First-principles data

Na4BeAlSi4O12Cl in I-4, tetragonal, magnesium substitutional on sodium, 1 in 8
functional: r²SCAN
a-axis length: 8.595 Å
unit-cell parameter c: 8.859 Å
average of the 5 shortest interatomic distances from the doping site: 2.197 Å
atomic volume change ΔΩ/Ω0: -0.759 %

CsTiO6I (11-20) surface in P312, trigonal, 5.2 Å film
functional: r²SCAN
computed minimum direct energy gap: 2.755 eV

MgSn2O3 in Pmm2, sheet, 1 layer
functional: HSE06+D3
remark: doubtful
EA: 1.5 eV

YScIrNi in F-43m, neutral Ir-on-Ni antisite, 32-atom cell, from the pure elements
functional: HSE
remark: doubtful: it includes the strain energy of another functional's geometry
E_f: -1.0 eV

HfPt2Ni intermetallic in P4/mmm, tetragonal
functional: WC
electronic DOS in a window of about ±0.4 eV centered on the Fermi energy: 0.290 states/eV per atom

CdIn2GeAs4 in I-42m, tetragonal
functional: MACE-MPA-0+D3(BJ) (machine-learned potential)
C44: 30.05 GPa
Hill-averaged Poisson ratio: 0.349
aggregate compressional wave velocity VP: 3.949 km s⁻¹
transverse acoustic velocity vT in polycrystalline form: 1.903 km s⁻¹
elastic Debye temperature θD: 212.1 K

CaLaNi4In2 intermetallic in Pmm2, orthorhombic, neutral vacancy on the calcium sublattice, 32-atom cell
functional: BEEF-vdW
electronic DOS in a window of about ±0.4 eV centered on the Fermi energy: 0.801 states/eV per atom

MnAu5Cu in P4/mmm, neutral Mn interstitial, 28-atom cell, from the pure elements
functional: HSE
remark: doubtful: it includes the strain energy of another functional's geometry
E_f: -0.4 eV

nickel tantalum sulfide (NiTa2S6), neutral vacancy on the sulfur sublattice (next to 1 Ni and 2 Ta) in a sheet, 27-atom cell, from the pure elements
functional: GGA-PBEsol
E_f: 2.2 eV

SrSiV2O8 (10-10) surface in P-3, trigonal, 13.8 Å film
functional: BEEF-vdW
EA: 5.8 eV

manganese zinc tungsten oxide (MnZn2WO6) in R3, rhombohedral, bismuth substitutional on manganese, 1 in 4
functional: HSE
remark: not the ground state; doubtful: it includes the strain energy of another functional's geometry
substitution energy E_sub: 3.8 eV

MnCu2Zn6 intermetallic in C2/m, monoclinic, (001) facet, 11.3 Å film
functional: MACE-MPA-0 (machine-learned potential)
remark: not the ground state
surface energy: 1.0 J m-2

praseodymium aluminum hydride (PrAlH6) in R-3m, rhombohedral, (11-20) facet, 6.3 Å film
functional: GGA-PBEsol
extent of the slab's atomic coordinates along the surface normal: 5.498 Å
minimum atomic pair distance r_min: 1.702 Å

RbScS2, (11-20) film, about 10 Å thick, with Na for the outermost Rb
functional: LDA
EA: 3.7 eV

Sc2ZrCoCu2Al3 in Amm2, orthorhombic
functional: r2SCAN+rVV10
E_f: -0.5 eV atom⁻¹

MgZrNi2 in Fm-3m
functional: PBEsol+DMFT
max. long-lived d moment (PM state): 0.088 μB
largest instantaneous d-electron local moment: 0.994 μB
mass enhancement m*/m: 1.243